Hf5Ge2.25Sn0.75 (P63/mcm), random-alloy phase
functional: r²SCAN
mean nearest neighbour distances (Hf–Ge): 2.86 Å
mean nearest neighbour distances (Hf–Sn): 2.94 Å
mean nearest neighbour distances (Ge–Ge): 3.33 Å
mean nearest neighbour distances (Ge–Sn): 3.29 Å
mean nearest neighbour distances (Sn–Sn): 3.29 Å

Ta1.5Sb0.5O5 (C2/c), random-alloy phase
functional: r²SCAN
mean nearest neighbour distances (Ta–O): 2.00 Å
mean nearest neighbour distances (Sb–O): 1.99 Å